Simulation summary

## La2AgSi (Fm-3m)
MS0 results
formation energy from the elements: -0.4 eV/atom

## La₃FeBi (R3m, #160), +2% biaxial strain in the (0001) plane, other dimensions held
r2SCAN meta-GGA results
density of states N(E) averaged over approximately E_F ± 0.2 eV: 0.812 states/eV per atom
strain energy per atom: 8.740 meV atom⁻¹
mean in-plane stress (negative in compression): 2.308 GPa

## B2NP (I-42d)
r2SCAN meta-GGA results
remark: doubtful
lattice thermal conductivity perpendicular to the c axis at room temperature: 179.0 W/m·K

## TlGeI₃ (R3̄, #148)
HSE06 hybrid DFT results
stiffness matrix element C44: 3.28 GPa